Calculated properties

Compound, Symmetry, Functional, Theoretical absorption onset energy minus bandgap [eV], Energy at which direct absorption first reaches 10 per micrometre [eV], Direct absorption coefficient at 589 nm [per μm], "Ideal solar cell efficiency η (thickness L = 0.5 μm, direct absorption) [%]"
CePdCl6, "P-1, #2", r2SCAN+rVV10 shifted to the HSE06 gap, 0.08, 2.43, 4.4, 21.9